Task: estimate the r2SCAN result for Cd substituting for In (site 2 of 4) in In4GaAlSb6 in C2 (1 in 12).
Answer: density of states N(E) averaged over approximately E_F ± 0.4 eV 0.367 states/eV per atom

Q: What does LDA give for WTa2N3(11-20) in P-6m2, No. 187 (slab thickness = 8.7 Å)?
A: The density of states N(E) averaged over approximately E_F ± 0.2 eV is 0.386 states/eV per atom.

Q: What does HSE06 give for AlGa5N3Sb3 in Cm, No. 8?
A: The a-axis lattice constant is 6.528 Å, the lattice constant b is 11.12 Å, the cell parameter along the c axis is 6.052 Å, the crystal density is 5.915 g/cc, the average nearest-neighbor distance is 2.137 Å and the β angle of the conventional unit cell is 90.19 degrees.

Q: What does HSE06 give for ordered RbI1.75Cl0.25 in Amm2, No. 38 (remark: doubtful: the cell and its end members may not have kept one structure)?
A: The mixing energy relative to RbCl2 and RbI2 in the I4/mmm structure is 13.21 meV per atom.